{"formula": "second intermediate in the aqueous cleavage of the B-O bond of B(OH)2-OH by H2O2 (keeping its O-O bond)", "case": "3 further explicit waters, etchant at 1 mol/L, associative path; at this point: adduct", "xc": "B3LYP-D4/C-PCM", "B–O distance to the leaving group [Å]": 1.609}
{"formula": "amorphous InGaZnO4 (cooled at 3 K/ps)", "case": "In atom (bonded to 5 O; to 6 O without the defect; 2.72 Å from the defect) at interstitial H (charge -1; as a hydroxyl; nearest metals Zn at 2.3 Å, Zn at 2.6 Å, Zn at 2.6 Å, In at 2.7 Å and Zn at 2.9 Å)", "xc": "LAK on r2SCAN geometries", "remark": "such values missed their lab check, which had only other elements; a learned potential made the glass; metals trap two of the electrons, and in HSE06 such forms are almost never as stable as charge +1; includes a lasting rearrangement of the glass; the sign means little, as η is near 1", "quadrupole coupling constant C_Q of ¹¹⁵In [MHz]": 151}
{"formula": "Mo (molybdenum)", "sg": "Im-3m", "case": "isolated [100] nanowire with a diameter of 1.01 nm, made, 16-atom repeat unit", "xc": "r²SCAN", "proportion of bulk bonds up to 3.28 Å long missing from the unrelaxed as-cut structure [%]": 27, "fraction of undercoordinated atoms in the ideal bulk-cut structure [%]": 75}
{"formula": "wurtzite AlN with Sc on 25% of the cation sites", "case": "(0001) film at +2% biaxial strain, one quasi-random Al36Sc12N48 cell", "xc": "r2SCAN+rVV10", "mean net Bader charge of Al [e]": 2.49, "mean net Bader charge of Sc [e]": 1.90, "mean net Bader charge of N [e]": -2.34}
{"formula": "H interstitial near the SiO2/Si(001) interface (model 3)", "case": "8.3 Å into Si from interface 1, 2 Si bonds at q = +1, 1 Si bonds at q = -1", "xc": "HISS", "remark": "one site in one model; the same calculation in HSE06 missed its lab check", "disproportionation energy U_eff for 2 D^q → D^(q+1) + D^(q−1), q = 0 [eV]": -0.18}
{"formula": "the first intermediate in the aqueous cleavage of the Si-Si bond of Si(SiH3)2(OH)-SiH3 (a cluster model of silicon) by F⁻", "case": "2 further explicit waters, etchant at 1 mol/L, associative path; at this point: adduct", "xc": "B3LYP-D4/C-PCM", "Si–Si distance to the leaving group [Å]": 2.343, "Si–F bond distance (new bond) [Å]": 2.086, "∠(new ligand–central atom–leaving group) [deg]": 81}
{"formula": "La on Hf's site in a stack of amorphous HfO2 and amorphous SiO2 between TiN(001) electrodes with 1.7 more O per nm²", "case": "11.2 Å from the electrode's outer plane at interface 2 (with the amorphous SiO2) and 0.3 Å from the boundary between the oxides, in the amorphous HfO2, at a site bonded to 6 O, 8.6×10¹³ per cm²", "xc": "LAK", "remark": "one site in one model", "electron transfer to the electrode from the defect (QTAIM/Bader), number of electrons": -0.52, "Bader effective charge of the La atom (negative = electrons gained) [e]": 2.25}
{"formula": "amorphous SiO2 with 4.1 OH per nm²", "case": "reaction [C2H3O2]* + HfCl4 → Cl* + [C2H3O2]HfCl3 at a full inhibitor layer of acetic acid (bound by AcOH + OH* → C2H3O2* + H2O; 3.4 per nm²), 1.45 nm² cell", "xc": "rev-vdW-DF2//r2SCAN+rVV10", "remark": "not checked against measurements; one patch of a glass that a learned potential made; the separated products may be too high; the slab has a lower form", "reaction energy including product desorption, relative to the separated reactants [eV]": 0.09}
{"formula": "Si2H6 adsorbed on Ru(0001) precovered with 2.5 acac per nm²", "case": "1.59 nm² cell, acac: acetylacetonate", "xc": "r2SCAN+rVV10//rev-vdW-DF2", "remark": "the same calculation in rev-vdW-DF2 missed its lab check on clean surfaces; an adsorbate has partly split; an adsorbed state may be short-lived; it may split as it lands", "adsorbate binding energy (negative = attractive) [eV]": -4.65}
{"formula": "gas-phase dissociative electron attachment e⁻ + n-C5H12 → CH3CH2CHCH2CH3⁻ + H", "case": "parent molecule: pentane", "xc": "PBE0-D3(BJ)//ωB97X-D3(BJ)", "remark": "not checked against measurements", "minimum energy thermochemically required for the reaction at 0 K [eV]": 4.18}
{"formula": "gaseous HCHO⁺", "case": "doublet, cation of: formaldehyde", "xc": "ωB97X-D3(BJ)", "harmonic vibrational wavenumber (mode 1 of 6, in increasing order) [cm⁻¹]": 845, "harmonic vibrational wavenumber (mode 2 of 6, in increasing order) [cm⁻¹]": 1088, "harmonic vibrational wavenumber (mode 3 of 6, in increasing order) [cm⁻¹]": 1264, "harmonic vibrational wavenumber (mode 4 of 6, in increasing order) [cm⁻¹]": 1709, "harmonic vibrational wavenumber (mode 5 of 6, in increasing order) [cm⁻¹]": 2820, "harmonic vibrational wavenumber (mode 6 of 6, in increasing order) [cm⁻¹]": 2925}
{"formula": "amorphous 1:3:2 indium-gallium-zinc oxide", "case": "Zn atom (bonded to 4 O; 2.55 Å from the defect) at interstitial H (charge -1; as a hydroxyl; nearest metals Ga at 2.4 Å, Zn at 2.5 Å, In at 3.1 Å, Ga at 3.4 Å and Zn at 3.7 Å)", "xc": "r²SCAN", "remark": "such values missed their lab check; a learned potential made the glass; it may ionize in a larger cell; metals trap two of the electrons, and in HSE06 such forms are almost never as stable as charge +1", "C_Q (e²qQ/h) of ⁶⁷Zn [MHz]": 16.6, "asymmetry parameter η of the electric field gradient tensor": 0.43}
{"formula": "the reaction Ti(N(CH3)2)* → Ti(CH3NCH2)* + H* on Si/Ti-terminated Ti5Si3(0001)", "xc": "harmonic transition-state theory on RPBE//rev-vdW-DF2", "remark": "its magnetic state may differ from rev-vdW-DF2's; the program warned about an electronic state", "log10 of the backward rate constant in site⁻¹ s⁻¹ at 300 °C and unit coverages": 0.0}
{"formula": "amorphous 2:3:1 indium-gallium-zinc oxide", "case": "O atom (bonded to 1 In and 2 Ga; 3.56 Å from the defect) at an O vacancy holding one H (charge -1; as H on metal; the missing O was bonded to 1 In and 2 Ga; nearest metals Ga at 2.0 Å, In at 2.1 Å, Ga at 2.2 Å, Ga at 2.6 Å and Ga at 3.4 Å)", "xc": "r²SCAN", "remark": "such values missed their lab check; a learned potential made the glass; it may ionize in a larger cell; metals trap two of the electrons, and in HSE06 such forms are almost never as stable as charge +1", "¹⁷O C_Q [MHz]": 3.29, "asymmetry parameter η of the electric field gradient tensor": 0.48}
{"formula": "gaseous MoCl3Br2", "case": "name: dibromotrichloromolybdenum", "xc": "ωB97M-V//ωB97X-D3(BJ)", "remark": "not checked against measurements", "vertical EA [eV]": 3.90, "EA_adiab [eV]": 4.46, "VDE of the anion [eV]": 4.58}
{"formula": "polar orthorhombic (Pca21) HfO2 with Sc on 12.5% of the cation sites and compensating vacancies on 3.12% of the O sites", "case": "(001) film, biaxial strain ε = +2%, one quasi-random cation arrangement in a Hf28Sc4O62 cell", "xc": "PBEsol", "remark": "not checked against measurements", "ε_r^S (static, mean)": 25.5, "low-frequency dielectric constant along the growth direction at constant strain": 27.6, "direction-averaged optical permittivity": 5.05, "static k value along the long a-axis at fixed strain": 22.5, "constant-strain static dielectric constant, b-axis component": 26.4, "static dielectric constant along the polar c axis at fixed strain": 27.6}
{"formula": "reaction NbF5(CO)(g) + e⁻ → NbF4(CO)⁺(g) + F⁻(g) + e⁻", "xc": "r2SCAN-D4//ωB97X-D3(BJ)", "remark": "not checked against measurements", "minimum energy thermochemically required for the reaction at 0 K [eV]": 9.80}
{"formula": "Zr(NEtMe)4 adsorbed on bare CoSi2(111), ending in a Si-Co-Si trilayer", "case": "adsorbed as the whole molecule, 0.91 per square nanometre", "xc": "r2SCAN+rVV10", "total Bader charge summed over the adsorbate atoms, net of nuclear charge [e]": -0.76, "ΔΦ_ads [eV]": -2.10}
{"formula": "elementary step CHCHCHCHCHC* → CHCHCCHCHC* + H* over the silicon-terminated (021) facet of C49-phase TiSi2 (axis convention a < c < b)", "xc": "optB88-vdW//rev-vdW-DF2", "remark": "the same calculation in rev-vdW-DF2 missed its lab check; the barrier may be far too high, as the path may not begin at the reactant's lowest pose", "E_TS − E_IS, with the adsorbed reactant as initial state [eV]": 0.71}
{"formula": "amorphous MoO3 with 4.1 OH/nm² (model of the native oxide on Mo)", "case": "reaction [C2H3O2]* + HfCl4 → Cl* + [C2H3O2]HfCl3* at a full inhibitor layer of acetic acid (bound by AcOH + OH* → C2H3O2* + H2O; 4.1 per nm²), less one molecule per cell,, A = 1.46 nm² per cell", "xc": "ωB97M-V//r2SCAN+rVV10", "remark": "not checked against measurements; a structure isn't fully relaxed; one patch of a glass that a learned potential made; other bonds change too; the reference layer relaxed to a lower form", "final-state energy with products adsorbed, relative to reactants at infinite separation [eV]": -1.27}
{"formula": "Ge", "sg": "Fd-3m", "case": "B on Ge's site at the coherent twin boundary on (111), charge 0, with its carrier, as in a heavily doped crystal", "xc": "r2SCAN (VASP)", "QTAIM charge of B in the site adjacent to the fault plane [e]": -0.3, "closest boron–germanium contact at the position nearest the plane of the fault [Å]": 2.155, "off-center displacement of B at the site closest to the fault plane [Å]": 0.00, "Bader charge of B far from the fault [e]": -0.3, "d_min(B–Ge) far from the fault [Å]": 2.149, "distance of the B atom from its ideal site in the bulk-like region far from the fault [Å]": 0.00}
{"formula": "SiO2 on a 4H-SiC(1-100) substrate", "case": "Si atom (bonded to 1 F at 1.59 Å and 3 C at 1.84 to 1.89 Å; bonded to the added F; 0.4 Å into the 4H-SiC from the interface) at a Si dangling bond (backed by three C) with added F (charge 0; 0.3 Å into the amorphous SiO2 from the interface) in a stack", "xc": "HSE06 ΔSCF", "remark": "atoms' shifts narrowly missed their lab check; one small model of the interface; the frozen core made Si's shifts 12% too large in test molecules", "Si 2p core-level shift relative to the same atom in the defect-free structure [eV]": 0.94}
{"formula": "the gas-phase dissociation SbH2(vinyl)⁺ (rearranged) → SbH2⁺ + C2H3", "xc": "ωB97M-V//ωB97X-D3(BJ)", "remark": "not checked against measurements", "dissociation energy (T = 0 K) [eV]": 3.88}
{"formula": "hydroxylated (111) face of MgO with chlorine in place of 3.3 of the original 13.1 bridge-bonded OH groups per square nanometer", "case": "removal of one surface atom as MgCl2(g), surface area of 0.92 nm² per cell", "xc": "r2SCAN+rVV10", "remark": "not checked against measurements; an upper bound", "removal energy of the most easily removed site found, with surface species providing any ligands [eV]": 6.02}
{"formula": "Si (elemental silicon)", "case": "substitutional boron atom adjacent to a substitutional nitrogen atom, charge -1, C3v symmetry, local vibrational mode: the 2nd highest of 2, 2-fold degenerate", "xc": "HSE06 at r2SCAN's lattice", "harmonic frequency calculated in the 64-atom host supercell with one k-point [cm⁻¹]": 677}
{"formula": "fragmentation of an isolated As(OH)2 molecule into As(OH)⁻ and OH upon electron attachment", "xc": "ωB97M-V//ωB97X-D3(BJ)", "remark": "not checked against measurements", "minimum energy thermochemically required for the reaction at 0 K [eV]": 2.74}
{"formula": "Ni(CO)4* → Ni(CO)3* + CO* on Ni/Si-terminated NiSi(111) with 5.2 Si/nm² preadsorbed", "case": "in-plane cell area 1.16 nm²", "xc": "RPBE//rev-vdW-DF2", "remark": "this method puts whole depositions too far uphill; the surface itself rearranges; an adsorbed state may be short-lived", "surface reaction energy ΔE, each adsorbate in its own cell [eV]": -1.63}
{"formula": "CH3CCH* → CH3CC* + H* on the Al-terminated Al3Ti(110) surface", "xc": "optB88-vdW//rev-vdW-DF2", "remark": "the same calculation in rev-vdW-DF2 missed its lab check", "E_TS − E_IS, with the adsorbed reactant as initial state [eV]": 0.96, "E_TS − E(gas-phase reactant) [eV]": -1.07}
{"formula": "diamond (carbon)", "case": "manganese diffusing interstitially, path: the lowest for long-range travel, charge 0", "xc": "r²SCAN", "remark": "a change of spin could lower the barrier; this method missed its lab check", "activation volume for migration (positive when the barrier increases with pressure) [Å³]": 1.6, "dE_m/dε for in-plane biaxial strain, (001) plane (ε > 0 in tension) [meV/%]": -81, "lowest (signed) strain coefficient of the migration energy among orientations, under uniaxial tension along [110] [meV/%]": -208, "max. dE_m/dε over orientations (uniaxial stress ∥ [110], tensile ε > 0) [meV/%]": 128}
{"formula": "Ir (iridium)", "sg": "Fm-3m", "case": "freestanding 3.11-nm-thick (111)-oriented thin film, thickness: 14 atomic layers, top-side adsorbate: ordered O at 7.8 atoms/nm², temperature: 300 K, transport direction: [1-21]", "xc": "PBEsol + non-self-consistent spin-orbit coupling on rescaled r2SCAN geometries", "remark": "not checked against measurements", "width-normalised ballistic conductance for a chemical potential shift of -0.2 eV [G₀/nm]": 55.4, "width-normalised ballistic conductance for a chemical potential shift of -0.1 eV [G₀/nm]": 56.2, "width-normalised ballistic conductance for a chemical potential shift of +0.1 eV [G₀/nm]": 55.2, "width-normalised ballistic conductance for a chemical potential shift of +0.2 eV [G₀/nm]": 53.4}
{"formula": "4H-carborundum", "sg": "P63mc", "case": "sulfur on the carbon site, 4H polytype, charge +2, on the C site with 4 Si at 1.88 to 1.90 Å, atom: C with 4 Si at 1.83 to 1.91 Å, 3.1 Å from the defect", "xc": "PBEsol ΔSCF on r2SCAN geometries", "remark": "such values missed their lab check", "C 1s XPS chemical shift vs. the equivalent site in the defect-free crystal [eV]": 0.91, "C 1s BE shift referenced to the mean over C sites in the pristine host [eV]": 0.88}
{"formula": "β-Si3N4", "sg": "P63/m", "case": "As on Si's site, charge 0, spin 1/2, about Cs symmetry, nucleus: Si with 4 N at 1.73 Å, 3.13 Å from the atom with the most spin", "xc": "HSE06", "remark": "this charge is never the stable one; the isotropic part lacks core polarization", "Fermi-contact hyperfine coupling a for silicon-29 [MHz]": -17.7, "silicon-29 dipolar hyperfine coupling constant (A∥ − A_iso)/2 [MHz]": -1.50}